Within PBE, a film with its surfaces parallel to the (111) planes of Pt₃Sc (ca. 9 Å thick, outermost scandium exchanged for aluminum) is found to have a mean distance to the nearest neighbour of 2.719 Å, a height between the outermost atoms of 6.812 Å and a distance from a replaced site to the nearest atom of the rest of the film of 2.697 Å.
Within PBEsol, a (010)-oriented surface of oP10-iron tetraboride (10.5 Å thick film) (remark: doubtful) is found to have a work function of 5.84 eV.
The (11-20) surface of GeSnSTe in R3m (8.3 Å film) was studied in PBE, where its surface energy equals 0.16 J/m².
Within HSE06, a (110)-oriented surface of rock-salt cadmium monoxide (11.7 Å thick film) is found to have an ionization energy of 5.55 eV.
An O_N center (site 4 of 6) in AlGa₂Sc₃N₆ in #8 (substitution level 1/18) was studied in PBE, where its lattice constant a equals 11.58 Å, its lattice constant b equals 3.393 Å, its lattice constant c equals 7.805 Å, its mean distance from the doped site to its 4 nearest neighbours equals 2.124 Å and its change in volume per atom equals -0.692 %.
Within SevenNet-0 (machine-learned potential), Ti4Fe5CoGa2 in Amm2 is found to have a volume of 13.2 Å³ per atom.
Within PET-MAD-S 1.6 (machine-learned potential), a (100)-oriented surface of MnP-type nickel monogermanide (5.3 Å thick film) is found to have a surface energy of 1.77 J/m².
A (110)-oriented surface of zinc-blende iron mononitride (10.5 Å thick film) was studied in vdW-DF-cx (remark: doubtful: it includes the strain energy of another functional's geometry), where its surface energy equals 1.91 J/m².